Calculated properties

Calculations on GaTi5 [Cmmm, #65] (in the Ti5Sn lattice) with PBEsol yield an incompressibility of 91 GPa.
Calculations on Pd3In [Pm-3m] with r2SCAN yield an incompressibility of 162 GPa.